DFT results

* CoRh in P-6m2: DFT (PBE) magnetic moment 1.2 μB/atom
* TiSnS4 in Imma: DFT (PBEsol) (remark: doubtful: it includes the strain energy of another functional's geometry) formation enthalpy -0.8 eV atom⁻¹
* wurtzite boron monophosphide in P6_3mc, (10-10) slab, film thickness 11.0 Å: PET-OMat-S (machine-learned potential) γ_surf 1.6 J/m^2
* Hf3N5Zr2 in Immm, neutral vacant N site (site 2 of 3), 30 atoms per supercell: DFT (PBEsol) density of states within about 0.4 eV of the Fermi energy 0.305 states/eV per atom
* C2HfSi in R3m, neutral Si-on-Hf antisite, 28 atoms per supercell: r2SCAN meta-GGA average outward displacement of the defect's nearest neighbors -0.181 Å, maximum atomic displacement in the host lattice 0.218 Å
* NiO4Pt in C2/m, two-dimensional (2D) nanosheet, 2-layer-thick film: DFT-LDA calculated E_g 0.5 eV
* rock-salt aluminium arsenide, (001) slab, film thickness 15.8 Å: LDA (VWN) (remark: doubtful: it includes the strain energy of another functional's geometry) γ_surf 0.6 J/m^2
* C2GeO2S2Si3 in P1: LAK (remark: doubtful: it includes the strain energy of another functional's geometry) formation enthalpy -0.8 eV atom⁻¹
* ScAlB2N4 in Pm: DFT-LDA formation enthalpy -1.4 eV atom⁻¹
* C10NbTa8W in P2/m: LAK (remark: doubtful: it includes the strain energy of another functional's geometry) formation enthalpy -0.6 eV atom⁻¹
* In2SeS in P3m1, sheet, 1 layer: PBE+D3(BJ) cleaving energy 0.3 J/m^2
* CoNi4Si10 in Immm, Zn substituting for Ni (site 2 of 2), 1 in 8: AM05 (remark: doubtful: it includes the strain energy of another functional's geometry) substitution energy 3.3 eV